First-principles data

Formula & Case & Functional & Remark & Isotropic ¹⁴N hyperfine coupling a [MHz] & Axial ¹⁴N hyperfine coupling b (A∥ = a + 2b) [MHz] \\
\hline
aluminum nitride (AlN) & complex of zirconium replacing aluminum and scandium replacing aluminum, charge 0, spin 1/2, about C1 symmetry, nucleus: N with 3 Al at 1.86 to 1.89 Å and 1 Zr at 2.12 Å, 2.12 Å from the atom with the most spin & r2SCAN on HSE06 geometries & in a test radical the isotropic part was over 25% off the all-electron value & 12.0 & 1.85 \\